[r2SCAN on r2SCAN+rVV10 geometries] vacuum-separated HfO2 (100) slab containing 6 cation planes and constructed from the antipolar orthorhombic structure (space group Pbca), indexed on a 10.0 × 5.2 × 5.0 Å cell, with 2 H2O taken up on each face per 26 Å² cell (remark: the same calculation in r2SCAN+rVV10 missed its lab check): surface energy (mean of both faces, relative to the crystal and free H2O at 0 K) = -0.14 J/m², E_ads per H2O on the clean slab (negative if exothermic) = -1.847 eV
[PBEsol on r2SCAN+rVV10 geometries] freestanding (111)-oriented monoclinic ZrO2 (P21/c) thin film with a thickness of 4 cation layers, bare (remark: not checked against measurements): surface energy (mean of both faces) = 1.29 J/m², energy with respect to the bulk monoclinic (P21/c) phase = 496.2 meV per cation, magnitude of the vacuum-level step across the film = 0.00 eV
[r2SCAN+rVV10] freestanding (001)-oriented Hf0.5Zr0.5O2 thin film 6 cation layers thick, cut from the ferroelectric orthorhombic Pca2_1 phase, polar axis c, Hf and Zr in alternate planes, with 2 H2O taken up on each face and 1 × (H⁺ taken off on the positive face and H⁺ added on the negative face) per 26 Å² cell (remark: not checked against measurements): surface energy (mean of both faces, relative to the crystal and free H2O at 0 K) = -0.19 J/m², energy above the monoclinic bulk (space group P21/c), with H2O referenced to the free molecule at 0 K = -13.6 meV per cation, bulk energy of the parent phase with respect to monoclinic P21/c bulk = 39.3 meV per cation
[one-shot HSE06 on r2SCAN+rVV10 orbitals and geometries] freestanding (100)-oriented brookite (Pbca) TiO2 film 6 cation layers thick, indexed on a 9.2 × 5.4 × 5.1 Å cell, at -2% biaxial strain, bare (remark: not checked against measurements): surface energy (mean of both faces, relative to the equally strained crystal) = 1.14 J/m²
[RPBE on rescaled PBEsol geometries] Rh (Fm-3m), (7 -1 1) surface, unreconstructed, vicinal to (100) (remark: not checked against measurements): surface energy = 2.21 J/m²
[r2SCAN on r2SCAN+rVV10 geometries] 5-cation-layer free-standing (100) slab of NaCl-type MgO (Fm-3m), bare (remark: not checked against measurements): surface energy (mean of both faces) = 1.10 J/m², energy relative to the bulk rock salt (Fm-3m) phase = 240.0 meV per cation, magnitude of the vacuum-level step across the film = 0.00 eV